{"formula": "clean (110) facet of W", "case": "reaction Ru(tmm)(CO)3 → C7H5O3Ru* + H* (by C-H scission; Ru(tmm)(CO)3 = tricarbonyl(trimethylenemethane)ruthenium), 1.13 nm² supercell, gas pressure 10 Pa", "xc": "transition-state theory on r2SCAN+rVV10", "remark": "this method missed its lab check on sticking probabilities", "log10 of the reverse rate constant in s⁻¹ at 250 °C": 3.6, "log10 of the reactive uptake coefficient at 250 °C": 0.0}